At the LDA level, Na2VS2F (C2/m) (+3.38% shear strain between [010] and [100]) shows a density of electronic states g(E) within roughly 0.4 eV on either side of the Fermi level of 0.458 states/eV per atom and a highest spin moment of any atom of 1.221 Bohr magnetons.
At the WC level, CoAuAgIn (I-4m2, No. 119) shows a density of electronic states g(E) within roughly 0.4 eV on either side of the Fermi level of 0.776 states/eV per atom and a highest spin moment of any atom of 1.252 Bohr magnetons.
According to r2SCAN, Fe₆Mn₅Ni (Immm, No. 71) (lattice fixed to that of Fe₆Pt₅Ni) (remark: doubtful: the run may have ended in a false, metastable or unconverged electronic or spin state) has a density of electronic states g(E) within roughly 0.4 eV on either side of the Fermi level of 0.729 states/eV per atom, an electron spin polarization in an energy window around E_F of -57.65 % and a highest spin moment of any atom of 3.741 Bohr magnetons.
At the r2SCAN level, ordered Mg₂PdGa₀.₅Al₀.₅ (P-6, No. 174) (remark: doubtful: the k-mesh, or the interpolation on it, may be too coarse) shows a density of electronic states g(E) within roughly 0.4 eV on either side of the Fermi level of 0.270 states/eV per atom.
According to HSE12, Ir₆Zn₃Al₂Ga (Cmmm, No. 65) has a density of electronic states g(E) within roughly 0.4 eV on either side of the Fermi level of 0.169 states/eV per atom.
According to r2SCAN, Ba₆Re₂N₆O (R-3, No. 148) (biaxially strained by +0.8% in the (0001) plane) has a density of electronic states g(E) within roughly 0.4 eV on either side of the Fermi level of 0.486 states/eV per atom, an electron spin polarization in an energy window around E_F of -11.62 % and a highest spin moment of any atom of 0.033 Bohr magnetons.
According to PBEsol, Cu₂In (Pnma, No. 62) has a density of electronic states g(E) within roughly 0.4 eV on either side of the Fermi level of 0.255 states/eV per atom.
At the rSCAN level, ordered Hf₀.₇₅Ti₀.₂₅Se₂ (R-3m, No. 166) (lattice fixed to that of Hf₃TiS₈) shows a density of electronic states g(E) within roughly 0.4 eV on either side of the Fermi level of 0.144 states/eV per atom.